Simulation summary

Calculations on H2S on α-quartz SiO2(0001) with 9.7 geminal silanols per nm² (undissociated, 0.70 molecules/nm²) with RPBE-D3//r²SCAN+rVV10 (remark: the same calculation in r2SCAN+rVV10 missed its lab check) yield an adsorption energy (negative if bound) of -0.21 eV.